DFT (r2SCAN) predicts that an H atom (of a hydroxyl; nearest O at 0.967 and 2.42 Å; its O has Zn at 1.95 Å (which has 4 O), Zn at 2.24 Å (5 O), In at 2.25 Å (6 O)) at interstitial H (charge -1; as a hydroxyl; nearest metals Zn at 2.4 Å, Zn at 2.4 Å, In at 2.5 Å, Ga at 2.6 Å and In at 2.6 Å) in amorphous phase of InGaZnO₄ (270 K/ps quench) (remark: such values missed their lab check, which had only other elements; a learned potential made the glass; metals trap two of the electrons, and in HSE06 such forms are almost never as stable as charge +1) has a ²H quadrupolar coupling constant (C_Q) of 0.294 MHz and an asymmetry parameter of the nuclear quadrupole interaction of 0.02.